the transition state of the gas-phase protolysis Rh(CH2CHCH2)(CO)2 + CH3SH → Rh(CH3S)(CO)2 + CH3CHCH2, singlet path; ωB97X-D3(BJ); H-C distance (forming bond): 1.43 Å; H-C Mayer bond order (forming bond): 0.43
activated complex in the gas-phase protolytic reaction between SiCl(CH3)(OH)2 and H2O that yields SiCl(OH)3 and CH4, singlet PES; ωB97X-D3(BJ); H-C distance (forming bond): 1.32 Å; H-C Mayer bond order (forming bond): 0.46
the transition state of the gas-phase protolysis Ga(CH3)3 + (CH3)3CNH2 → Ga((CH3)3CNH)(CH3)2 + CH4, singlet path; ωB97X-D3(BJ); H-C distance (forming bond): 1.42 Å; H-C Mayer bond order (forming bond): 0.48
activated complex in the gas-phase protolytic reaction between SiClF(CH3)2 and HF that yields SiClF2CH3 and CH4, singlet PES; ωB97X-D3(BJ); H-C distance (forming bond): 1.31 Å; H-C Mayer bond order (forming bond): 0.46
gas-phase silylation TaCp(CO)4 + SiH4 → Ta(SiH3)(CO)4 + CpH; ωB97X-D3(BJ); H-C distance (new bond in the second product): 1.11 Å; H-C Mayer bond order (new bond in the second product): 0.92